Calculated properties

formula & case & functional & remark & result \\
\hline
amorphous HfO$_2$ with 6.7 OH per 100 Å² of surface & reaction [C3H4F3S]* + HfCl4 → Cl* + [C3H4F3S]HfCl3 at a full inhibitor layer of CF3C2H4SH (bound by CF3C2H4SH + OH* → C3H4SF3* + H2O; 3.3 per nm²), less one molecule per cell,, 1.19 nm² surface unit cell & rev-vdW-DF2//r²SCAN+rVV10 & not checked against measurements; from a constrained structure, not a true saddle; one patch of a glass that a learned potential made; the constraint may raise the top; the products lie above the transition state & E$_{TS}$ − E(separated reactants) 0.31 eV \\
bare Cu(110) & bis(ethylcyclopentadienyl)ruthenium adsorbed on a full inhibitor layer of (dimethylamino)trimethylsilane (bound by SiMe3(NMe2) → SiC5H14N* + ½ H2; 1.9 per nm²), less one molecule per cell,, 1.08 nm² cell & r²SCAN+rVV10 & - & d$_{min}$(C_molecule–Cu_surface) 2.29 angstrom; vertical distance of the precursor's Ru above the undisturbed layer's highest heavy atom -0.3 angstrom; net Bader charge on the adsorbed molecule -0.07 e \\
a-Al$_2$O$_3$ surface covered with fluorine at 7.2 atoms/nm² & reaction Hf(NEtMe)4 → Hf(NEtMe)3* + NEtMe* (Hf(NEtMe)4 = tetrakis(ethylmethylamido)hafnium), surface cell area 2.22 nm², p = 10 Pa & transition-state theory on optB88-vdW//r²SCAN+rVV10 & r2SCAN+rVV10 missed its lab check on sticking probabilities; includes a rearrangement of the surface; one patch of a glass that a learned potential made; the slab has a lower form & log10 of the site-normalized net reaction rate in s⁻¹ at 150 °C, with competing channels neglected 3.0; log10 of the site-normalized net reaction rate in s⁻¹ at 250 °C, with competing channels neglected 4.0; log10 of the site-normalized net reaction rate in s⁻¹ at 350 °C, with competing channels neglected 4.0; log10 of the site-normalized net reaction rate in s⁻¹ at 450 °C, with competing channels neglected 4.0 \\
bare Ru(0001) & H2O adsorbed on a full inhibitor layer of octylphosphonic acid (bound by OctPO3H2 → PC8H18O3* + ½ H2; 5.7 per nm²), 1.57 nm² cell & transition-state theory on optB88-vdW//r²SCAN+rVV10 & r2SCAN+rVV10 missed its lab check on layers' densities and losses; includes a rearrangement of the surface & Arrhenius desorption activation energy of the intact molecule at 250 °C 0.87 eV; log10(k$_{des}$/s⁻¹) for molecular desorption at 150 °C 6.6; log10(k$_{des}$/s⁻¹) for molecular desorption at 250 °C 8.6; log10(k$_{des}$/s⁻¹) for molecular desorption at 350 °C 9.9; log10(k$_{des}$/s⁻¹) for molecular desorption at 450 °C 10.9 \\